With transition-state theory on r2SCAN+rVV10 (no better than guessing on published processes), we obtain for the initial uptake of tricarbonyl(trimethylenemethane)ruthenium after the inhibitor aniline (100 Pa; a full layer wherever it stays) on clean W(110) surface versus an a-SiO₂ surface with 4.1 OH groups per nm² (gas-phase precursor at a pressure of 10 Pa) (remark: this method missed its lab check on sticking probabilities; first steps on ideal surfaces, not a film's selectivity; one patch of a glass that a learned potential made; the reference surface relaxed to a lower form; the slab has a lower form; this approach missed its lab check on selectivity; uptake on W(110) may be too high) a log10 of the uptake rate on W(110) over that on SiO2 (150 °C) of 7.6.